{"formula": "LiSrSb2", "sg": "P4/nmm", "xc": "r²SCAN+rVV10, with independent particles", "film extinction coefficient at 365 nm": 1.49, "thin-film refractive index (n) at λ = 365 nm": 2.47}
{"formula": "orthorhombic La2CoO4", "sg": "Cmce", "xc": "r²SCAN+U with the gap of HSE06, with independent particles", "film extinction coefficient at 365 nm": 0.01, "thin-film refractive index (n) at λ = 365 nm": 2.35}
{"formula": "Ba1 Ni1 S2", "sg": "P4/nmm", "xc": "r²SCAN+rVV10, with independent particles", "film extinction coefficient at 365 nm": 0.72, "thin-film refractive index (n) at λ = 365 nm": 2.49}
{"formula": "Rb3MnH5", "sg": "I4/mcm", "xc": "r²SCAN with the gap of HSE06, with independent particles", "film extinction coefficient at 365 nm": 0.00, "thin-film refractive index (n) at λ = 365 nm": 1.82}
{"formula": "B1 Ir6 Sc2", "sg": "Fm-3m", "xc": "r²SCAN, with independent particles", "film extinction coefficient at 365 nm": 3.28, "thin-film refractive index (n) at λ = 365 nm": 3.23}
{"formula": "HfV2O7", "sg": "Pa-3", "xc": "r²SCAN+U with the gap of HSE06, with independent particles", "film extinction coefficient at 365 nm": 0.00, "thin-film refractive index (n) at λ = 365 nm": 2.18}
{"formula": "In1 Sb1", "xc": "r²SCAN+rVV10 with the gap of HSE06, with independent particles", "film extinction coefficient at 365 nm": 1.69, "thin-film refractive index (n) at λ = 365 nm": 3.83}
{"formula": "half-Heusler MgPdSb", "xc": "r²SCAN, with independent particles", "film extinction coefficient at 365 nm": 2.09, "thin-film refractive index (n) at λ = 365 nm": 3.52}
{"formula": "Ga1 N3 Zr4", "sg": "P63/mmc", "xc": "r²SCAN, with independent particles", "film extinction coefficient at 365 nm": 2.11, "thin-film refractive index (n) at λ = 365 nm": 1.49}
{"formula": "Rh1 Te2 Th3", "sg": "P4/mmm", "xc": "r²SCAN+rVV10, with independent particles", "film extinction coefficient at 365 nm": 2.43, "thin-film refractive index (n) at λ = 365 nm": 2.97}
{"formula": "Co1 Ge3 Hf3", "sg": "C2/m", "xc": "r²SCAN, with independent particles", "film extinction coefficient at 365 nm": 2.35, "thin-film refractive index (n) at λ = 365 nm": 3.02}
{"formula": "Al4 Co5 Mn1", "sg": "P4/mmm", "xc": "r²SCAN, with independent particles", "film extinction coefficient at 365 nm": 2.27, "thin-film refractive index (n) at λ = 365 nm": 2.46}
{"formula": "Mn5Co3", "sg": "Cmmm", "xc": "r²SCAN+rVV10, with independent particles", "film extinction coefficient at 365 nm": 3.23, "thin-film refractive index (n) at λ = 365 nm": 2.85}
{"formula": "P1 Rh1 Sr1", "sg": "P21/c", "xc": "r²SCAN+rVV10, with independent particles", "film extinction coefficient at 365 nm": 1.75, "thin-film refractive index (n) at λ = 365 nm": 2.02}
{"formula": "As3 Ba1 Cu4", "sg": "P4/mmm", "xc": "r²SCAN, with independent particles", "film extinction coefficient at 365 nm": 1.39, "thin-film refractive index (n) at λ = 365 nm": 2.90}
{"formula": "Ag3 Ba2 Bi4 Li1", "sg": "P4mm", "xc": "r²SCAN, with independent particles", "film extinction coefficient at 365 nm": 2.65, "thin-film refractive index (n) at λ = 365 nm": 2.07}
{"formula": "Fe3 Ni4 Zr2", "sg": "C2/m", "xc": "r²SCAN, with independent particles", "film extinction coefficient at 365 nm": 3.13, "thin-film refractive index (n) at λ = 365 nm": 2.63}
{"formula": "C1 Zn3 Zr3", "sg": "Fd-3m", "xc": "r²SCAN, with independent particles", "film extinction coefficient at 365 nm": 2.30, "thin-film refractive index (n) at λ = 365 nm": 2.76}
{"formula": "trirutile-type MgTa2O6", "xc": "r²SCAN with the gap of HSE06, with independent particles", "film extinction coefficient at 365 nm": 0.00, "thin-film refractive index (n) at λ = 365 nm": 2.26}
{"formula": "C15 ZrV2", "sg": "Fd-3m", "xc": "r²SCAN, with independent particles", "film extinction coefficient at 365 nm": 3.17, "thin-film refractive index (n) at λ = 365 nm": 2.38}
{"formula": "C3 Nb2 Ti1", "sg": "C2/m", "xc": "r²SCAN, with independent particles", "film extinction coefficient at 365 nm": 2.52, "thin-film refractive index (n) at λ = 365 nm": 3.76}
{"formula": "B4 Ir1 Nd2 Ru3", "sg": "P-4m2", "xc": "r²SCAN, with independent particles", "film extinction coefficient at 365 nm": 1.72, "thin-film refractive index (n) at λ = 365 nm": 2.68}
{"formula": "In1 O9 V3", "sg": "C2/c", "xc": "r²SCAN+U with the gap of HSE06, with independent particles", "film extinction coefficient at 365 nm": 0.00, "thin-film refractive index (n) at λ = 365 nm": 2.17}
{"formula": "hexagonal BaFeO3", "xc": "r²SCAN, with independent particles", "film extinction coefficient at 365 nm": 1.60, "thin-film refractive index (n) at λ = 365 nm": 1.86}